Simulation summary

PET-OMAD-S (machine-learned potential) predicts that intermetallic MgYAg2 (P4/mmm, no. 123) has a highest zone-centre vibration of the computed cell of 219.4 cm⁻¹.